{"formula": "Ti3Cu2Ga3 intermetallic", "sg": "P-62m", "xc": "PBEsol", "V/N [Å3/atom]": 14.7}
{"formula": "Ti2Te (titanium telluride)", "sg": "Cmcm", "xc": "PET-OMat-S (machine-learned potential)", "V/N [Å3/atom]": 18.4}